Calculated properties

At the LAK level, cubic NiMoWTa (F-43m) shows a density of states within about 0.2 eV of the Fermi level of 0.992 states/eV per atom and a mean Fermi velocity of 3.072 10⁵ m/s.